First-principles data

wurtzite gallium mononitride [No. 186], nitrogen-arsenic pair (Nᵢ–As_N), spin state with total moment 0 μB for defect charge +1 and 1 μB for defect charge 0, metastable form of the defect at charge +1 / HSE06 + one-dimensional multiphonon theory (remark: the pair isn't bound at some charges; other routes probably dominate; such values missed their lab check badly, and real capture can be far faster) / direct nonradiative multiphonon hole capture cross section at T = 150 K, initial charge state 0 7e-21 cm² / direct nonradiative multiphonon hole capture cross section at T = 450 K, initial charge state 0 4e-20 cm² / direct multiphonon hole capture coefficient at 300 K for the defect in charge state 0 1.4e-13 cm³/s / activation energy of the hole capture cross section near 300 K for charge state 0 0.05 eV